Computed values

## wurtzite gallium nitride, Sc–vacancy complex (Sc_Ga–V_Ga), defect charge of -3
r²SCAN results
remark: such values missed their lab check
initial-state ΔBE(N 1s) vs. defect-free crystal (single atom at r = 1.4 Å from defect center): -2.92 eV
initial-state ΔBE(N 1s) vs. defect-free crystal (single atom at r = 2.1 Å from defect center): -2.28 eV
N 1s binding-energy shift from the defect-free crystal in the initial-state approximation (average of 2 atoms 2.7 Å from the defect center): -1.60 eV
N 1s binding-energy shift from the defect-free crystal in the initial-state approximation (average of 2 atoms 3.2 Å from the defect center): -2.52 eV
initial-state ΔBE(N 1s) vs. defect-free crystal (single atom at r = 3.5 Å from defect center): -1.39 eV